DFT results

HSEsol run on InLaZn (space group P63mc), Ag_Zn center, 1 out of 8 finished: density of electronic states g(E) within roughly 0.4 eV on either side of the Fermi level = 0.432 states/eV per atom
MS-PBEl run on Ge4Ir3Pt (space group Pm) finished: density of electronic states g(E) within roughly 0.4 eV on either side of the Fermi level = 0.368 states/eV per atom
HSE06 run on Ge5SiSn6 (space group P3m1), Ga_Ge center (site 2 of 5), 1 out of 15 finished: density of electronic states g(E) within roughly 0.4 eV on either side of the Fermi level = 0.076 states/eV per atom
GGA-PBEsol run on CGaNSc3 (space group P-3m1), Cd_Ga center, 1 out of 6 finished: density of electronic states g(E) within roughly 0.4 eV on either side of the Fermi level = 0.583 states/eV per atom
GGA-PBEsol run on Co4Ni3Pd3 (space group P3m1), Zn_Pd center (site 3 of 3), x_Zn = 11.1% finished: density of electronic states g(E) within roughly 0.4 eV on either side of the Fermi level = 1.124 states/eV per atom, spin polarization P close to the Fermi level = -64.18 %, largest local spin magnetic moment μ_spin = 1.872 μ_B
GGA-PBEsol run on In5Sc3 (space group Cmmm), neutral V_In center (site 3 of 3), 32-atom supercell finished: density of electronic states g(E) within roughly 0.4 eV on either side of the Fermi level = 0.676 states/eV per atom
GGA-PBEsol run on F6LiTc (space group Fm-3m), neutral H_i center, 32-atom supercell finished: density of electronic states g(E) within roughly 0.4 eV on either side of the Fermi level = 0.973 states/eV per atom
HSE12s run on Ir3Sc2Sn2 (space group R3m) finished: density of electronic states g(E) within roughly 0.4 eV on either side of the Fermi level = 0.280 states/eV per atom
r²SCAN run on Al7Rh8Sb (space group I4/mmm), small pair separation finished: density of electronic states g(E) within roughly 0.4 eV on either side of the Fermi level = 0.337 states/eV per atom
HSEsol run on GeSb2Ti5 (space group C2/c) finished: density of electronic states g(E) within roughly 0.4 eV on either side of the Fermi level = 0.546 states/eV per atom
HISS run on Cr4HfMo (space group F-43m), Zr_Hf center, 1 out of 4 finished: density of electronic states g(E) within roughly 0.4 eV on either side of the Fermi level = 0.529 states/eV per atom
r2SCAN-L run on Sb2SiZr6 (space group P31m) (remark: doubtful: the average over energy may be far from the value at the Fermi level itself, and can even change the other way) finished: density of electronic states g(E) within roughly 0.4 eV on either side of the Fermi level = 0.609 states/eV per atom
r²SCAN run on Ba5InPt2 (space group Fmmm) finished: density of electronic states g(E) within roughly 0.4 eV on either side of the Fermi level = 0.713 states/eV per atom
WC run on niobium(II) sulfide (space group P-3m1), Pb_Nb center, 1 out of 18 finished: density of electronic states g(E) within roughly 0.4 eV on either side of the Fermi level = 0.590 states/eV per atom
SCAN run on AgFe5Ge2 (space group Pn-3m), dopants far apart finished: density of electronic states g(E) within roughly 0.4 eV on either side of the Fermi level = 0.692 states/eV per atom, spin polarization P close to the Fermi level = -49.22 %, net magnetic moment of the simulation cell (spin only) = 25.98 μ_B, largest local spin magnetic moment μ_spin = 2.789 μ_B
r2SCAN+SOC run on YNi2Zn3 (space group P6/mmm), Lu substituting for Y, 1 in 6 finished: density of electronic states g(E) within roughly 0.4 eV on either side of the Fermi level = 0.564 states/eV per atom
GGA-PBEsol run on Al6BaPt (space group P4/mmm), neutral V_Al center (5-fold site), 32-atom supercell finished: density of electronic states g(E) within roughly 0.4 eV on either side of the Fermi level = 0.354 states/eV per atom
r2SCAN+SOC run on IrRuY4 (space group C2/c), neutral V_Y center (12-fold site), 24-atom supercell finished: density of electronic states g(E) within roughly 0.4 eV on either side of the Fermi level = 0.690 states/eV per atom
HSE06+D3(BJ) run on Zr3TaTe8 (space group R-3m), neutral Te vacancy (next to 3 Zr), 24-atom cell finished: density of electronic states g(E) within roughly 0.4 eV on either side of the Fermi level = 0.429 states/eV per atom
WC run on InNi6V (space group P4/mmm) finished: density of electronic states g(E) within roughly 0.4 eV on either side of the Fermi level = 0.676 states/eV per atom
GGA-PBEsol run on As2PbSb2SnZn2 (space group C2) finished: density of electronic states g(E) within roughly 0.4 eV on either side of the Fermi level = 0.145 states/eV per atom, formation energy referenced to the I212121 phases of ZnSnAsSb and ZnPbAsSb = 0.516 meV atom⁻¹
r²SCAN run on Au4Mg4Sr3 (space group Immm), Pt_Au center (9-fold site), 1 out of 12 finished: density of electronic states g(E) within roughly 0.4 eV on either side of the Fermi level = 0.451 states/eV per atom
r2SCAN+D3(BJ)-ATM run on CHf2Sn (space group R3m) finished: density of electronic states g(E) within roughly 0.4 eV on either side of the Fermi level = 0.311 states/eV per atom
GGA-PBEsol run on AuMoZr2 (space group P4/mmm) finished: density of electronic states g(E) within roughly 0.4 eV on either side of the Fermi level = 0.779 states/eV per atom
rMGGAC run on Ge2BiInTe5 (space group P3m1) finished: density of electronic states g(E) within roughly 0.4 eV on either side of the Fermi level = 0.240 states/eV per atom
r²SCAN run on La2Cu2GeSn (space group P-6m2) finished: density of electronic states g(E) within roughly 0.4 eV on either side of the Fermi level = 0.421 states/eV per atom
r²SCAN run on Ag2Au9Sr3 (space group C2/m), neutral Ag_Au center (8-fold site), 28-atom supercell finished: density of electronic states g(E) within roughly 0.4 eV on either side of the Fermi level = 0.260 states/eV per atom
HSE06 run on Ba4BiSe2 (space group I41/amd) (remark: doubtful: the average over energy may be far from the value at the Fermi level itself, and can even change the other way) finished: density of electronic states g(E) within roughly 0.4 eV on either side of the Fermi level = 0.570 states/eV per atom
SG4 run on TiAl3-type Pd3In (space group I4/mmm), Pb substituting for In, 1 in 8 finished: density of electronic states g(E) within roughly 0.4 eV on either side of the Fermi level = 0.566 states/eV per atom
r²SCAN run on LaPd7 (space group Fm-3m), Ce_La center, 1 out of 4 finished: density of electronic states g(E) within roughly 0.4 eV on either side of the Fermi level = 0.991 states/eV per atom
r²SCAN run on iridium monoboride (space group Pnma) finished: density of electronic states g(E) within roughly 0.4 eV on either side of the Fermi level = 0.117 states/eV per atom
HSE12 run on Ta3Mo2 (space group R-3m), Zr substituting for Ta (next to 7 Mo and 7 Ta), 1 in 21 finished: density of electronic states g(E) within roughly 0.4 eV on either side of the Fermi level = 0.606 states/eV per atom